Computed values

SiF4 in C2/c by r2SCAN+D3(BJ) => D_calc 2.547 g/cm3, ⟨dNN⟩ 1.561 angstrom, lattice constant a 8.799 angstrom, cell parameter along the b axis 4.236 angstrom, lattice constant c 8.172 angstrom, β (conventional cell) 117.0 degrees; vs experiment: SiF4 (phase not stated): density 2.133 g/cm³ (90 K)